First-principles data

When SrCaS2O8 in No. 148 (uniaxial strain ε = +0.8% along [0001]) is calculated with r²SCAN, the conduction-band effective mass is 0.49 m_e.

When GeSnSTe in No. 119 is calculated with PET-OMat-S (machine-learned potential), the atomic volume is 26.6 Å3/atom.

When Ta3CuAu2Zn6 in Cmmm is calculated with PET-OMat-S (machine-learned potential), the bulk modulus is 130 GPa.

When MgSbTe2Br in C2/m is calculated with PBEsol, the atomic volume is 30.6 Å3/atom.

When TaW2S4Se2 in No. 156 (+2.25% biaxial strain parallel to (0001), zero out-of-plane strain) is calculated with r²SCAN, the density of states within about 0.2 eV of the Fermi energy is 0.270 states/eV per atom.

We ran r²SCAN on Mg5ZnSe3Te3 in P3m1 and found that its E_f is -1.15 eV atom⁻¹.

We ran LDA on HgAsSb in No. 156 ((0001) plane strained biaxially by -1%) (remark: doubtful: it relaxed to a cell whose proportions differ from the given one's by over 8%) and found that its atomic volume is 23.9 Å3/atom.

We ran HSE06 on Lu2MnIr4As3 in P-4m2 (remark: not the ground state; doubtful: it includes the strain energy of another functional's geometry) and found that its E_f is -0.78 eV atom⁻¹.